DFT results

[r2SCAN+rVV10] single Mo adatom on the W(110) surface alloy with 25 at.% Au in the outermost layer (remark: the added element's arrangement is assumed): adatom–W bond length (shortest) at the lowest-barrier diffusion transition state = 2.32 Å, saddle-point height over the outermost atom of the clean surface, lowest-energy hopping path = 1.74 Å, Bader charge in the transition state (TS) of the easiest hop = 0.31 e, magnitude of the adatom's Hirshfeld magnetic moment (spin only) at the easiest hop's transition state = 2.35 μB